First-principles data

Q: What does r²SCAN give for α-sodium hexafluoroarsenate?
A: The density is 3.23 g/cm³, the energy above competing phases is -184 meV/atom and the cohesive energy is 3.74 eV/atom.

Task: estimate the r²SCAN result for LiFe₂P₂ (I4/mmm).
Answer: density 4.76 g/cm³, energy above competing phases 66 meV/atom, cohesive energy 4.01 eV/atom and states at Fermi level 0.33 per eV per atom

Task: estimate the r²SCAN result for CuPt₂S₄ (P2/m).
Answer: density 7.71 g/cm³, energy above competing phases -10 meV/atom and cohesive energy 4.31 eV/atom

Task: estimate the r2SCAN+rVV10 result for monoclinic Cu2SiS3 (Cc).
Answer: density 4.04 g/cm³, energy above competing phases 3 meV/atom and cohesive energy 4.27 eV/atom
Measurements on it find a density of 3.924 g/cm³ (monoclinic, from X-ray cell).

Task: estimate the r2SCAN+rVV10 result for AgTa₄S₈ (Pm).
Answer: density 7.11 g/cm³, energy above competing phases 7 meV/atom, cohesive energy 5.83 eV/atom and states at Fermi level 0.37 per eV per atom

Q: What does r²SCAN give for Ca₅Sb₆P₂ (C2/m)?
A: The density is 4.20 g/cm³ and the cohesive energy is 3.27 eV/atom.

Task: estimate the r2SCAN+rVV10 result for Ba2Zn3I (R-3m).
Answer: density 5.01 g/cm³, energy above competing phases 78 meV/atom, cohesive energy 2.48 eV/atom and states at Fermi level 0.65 per eV per atom

Q: What does r²SCAN give for SrHgSi (Imma)?
A: The density is 6.80 g/cm³, the energy above competing phases is -8 meV/atom, the cohesive energy is 2.81 eV/atom and the states at Fermi level is 0.37 per eV per atom.

Task: estimate the r2SCAN+rVV10 result for vanadia (Fdd2).
Answer: density 2.69 g/cm³ and cohesive energy 5.87 eV/atom
Experiment gives V2O5 (Pmmn) a cohesive energy of 5.68 eV per atom (atomization enthalpy at 298 K, from measured heats, thermochemical cycle). Experiment gives V2O5 (rhombic, Pmmn) a density of 3.357 g/cm³ (291 K).

Q: What does r²SCAN give for Y2Rh3Zn14 (R-3m)?
A: The density is 7.87 g/cm³, the energy above competing phases is 10 meV/atom, the cohesive energy is 2.80 eV/atom and the states at Fermi level is 0.45 per eV per atom.

Task: estimate the r2SCAN+D4 result for GaTeI (P21/c).
Answer: density 5.03 g/cm³ and energy above competing phases -34 meV/atom
Measurements on GaTeI (phase not stated) find a density of 4.75 g/cm³.

Q: What does r2SCAN+rVV10 give for cubic perovskite rubidium lead trichloride?
A: The density is 3.75 g/cm³, the energy above competing phases is 91 meV/atom and the cohesive energy is 3.30 eV/atom.

Q: What does vdW-DF-cx give for KBaSCl (R3m)?
A: The density is 3.13 g/cm³ and the energy above competing phases is 77 meV/atom.

Task: estimate the r2SCAN+rVV10 result for sodium antimony disulfide (Fdd2).
Answer: density 3.74 g/cm³ and cohesive energy 3.32 eV/atom
As measured, NaSbS2 (β, NaCl type, high-temperature modification, Fm-3m) has a density of 3.6 g/cm³ (X-ray density).

Task: estimate the r2SCAN+rVV10 result for half-Heusler yttrium platinum antimonide.
Answer: density 9.55 g/cm³, energy above competing phases -169 meV/atom and cohesive energy 5.76 eV/atom

Task: estimate the r2SCAN+rVV10 result for Cs2KRhF6 (Fm-3m).
Answer: density 4.78 g/cm³, energy above competing phases -49 meV/atom and cohesive energy 4.07 eV/atom
Experimentally, it has a density of 4.59 g/cm³ (elpasolite, powder).